Crystal, Space group, System, Theory, Remark, Result
orthorhombic ordered Sc3Te0.5Se0.5, Amm2, +3% biaxial strain in the (001) plane, PBEsol, -, average volume per atom 22.5 Å³/atom
Mn2Ni2Au, P4/mbm, -, r²SCAN, doubtful: it includes the strain energy of another functional's geometry, formation energy from the elements -0.13 eV per atom